r2SCAN run on La3LuBeS7 (P63) finished: principal component of the electric field gradient at the lanthanum site = 9.42 ×10²¹ V/m², La quadrupolar asymmetry parameter η_Q = 0.63, size of the La NMR quadrupolar coupling C_Q = 46.9 MHz, La NQR frequency ν_NQR (highest line) = 9.63 MHz, principal component of the electric field gradient at the lutetium site = -3.79 ×10²¹ V/m², Lu quadrupolar asymmetry parameter η_Q = 0.00
r2SCAN run on ThIr2Ge2 (P4/nmm) finished: CIELAB lightness = 73, CIE a* = 3, yellowness (b*) = -3, C* value in CIELAB color space = 4
r2SCAN run on Ga₂V₃Nb (C2/m, monoclinic) finished: ω_p = 2.43 eV, RMS Fermi velocity = 2.46 ×10⁵ m/s, figure of merit ρ_0λ = 21.8 ×10⁻¹⁶ Ω m², plasma frequency along the direction where it is lowest = 2.28 eV, ω_p,max = 2.63 eV, electrical resistivity times electron mean free path (ρ·λ) for transport along the best axis = 18.8 ×10⁻¹⁶ Ω m²
r2SCAN run on AlSc₂Ge₂ (Immm, orthorhombic) finished: NN Ge–Ge separation = 2.50 Å, Al–Ge nearest-neighbor distance = 2.57 Å, Sc–Ge nearest-neighbor distance = 2.86 Å
r²SCAN+U shifted to the HSE06 gap run on CrSrF₆ (R-3, rhombohedral) finished: zero-frequency electronic refractive index = 1.54, clamped-ion dielectric permittivity ε(∞) = 2.36, 589 nm refractive index = 1.56, birefringence in the long-wavelength limit = 0.005, birefringence at a wavelength of 589 nm = 0.005, Abbe number (ν_d) = 33
r²SCAN+U run on CaMo₂O₉P₂ (Pnma, orthorhombic) finished: stiffness coefficient c11 = 230 GPa, stiffness coefficient c12 = 81.4 GPa, stiffness coefficient c13 = 55.4 GPa, stiffness coefficient c22 = 293 GPa, stiffness coefficient c23 = 37.3 GPa, stiffness coefficient c33 = 107 GPa
r2SCAN run on Ba4ZnTiTa2O12 (P4/mmm) finished: Ta–O nearest-neighbor distance = 1.93 Å, Ti–O nearest-neighbor distance = 1.99 Å, Zn–O nearest-neighbor distance = 2.10 Å, Ba–O nearest-neighbor distance = 2.83 Å
r²SCAN+rVV10 run on C₁₀H₈Cl₂Cu₂N₂ (P2₁/c, monoclinic) finished: m_e* (23° from [10−1]) = 4.6 m_0, electron effective mass along b = 5.4 m_0, m_e* (31° from [101]) = 7.0 m_0
r2SCAN run on AlPtFeTi (F-43m, cubic) (remark: metallic, and in good metals electrons carry most of the heat) finished: Pugh's ratio B/G = 2.13, longitudinal speed of sound = 5.46 km/s, transverse acoustic velocity = 2.93 km/s, average sound speed v_avg = 3.28 km/s, Θ_D = 406 K, minimum lattice contribution to the thermal conductivity = 1.1 W/m-K
r²SCAN+U run on WKRb₂F₆ (Fm-3m, cubic) finished: W–F nearest-neighbor distance = 2.07 Å, K–F nearest-neighbor distance = 2.48 Å, Rb–F nearest-neighbor distance = 3.22 Å
r2SCAN run on MgZn2TeO6 (C2/c) finished: calculated smallest direct gap including spin–orbit coupling (SOC) = 2.61 eV
r2SCAN run on Ni₂Mn₄GeSi (P-4m2, tetragonal) finished: magnetic moment at the Ni site = 0.06 Bohr magnetons
r2SCAN run on Ir₆RuW₅ (Immm, orthorhombic) finished: Fermi-level density of states = 0.50 per eV per atom
r2SCAN run on ScMgRuCu (F-43m) finished: volume = 16 Å³ per atom
HSE06 run on PbNiMo2O8 (P-3m1) finished: calculated VBM–CBM gap = 4.5 eV
r²SCAN+U run on AuFeO₄ (I4₁md, tetragonal) finished: magnetic moment per atom = 0.0 μB/atom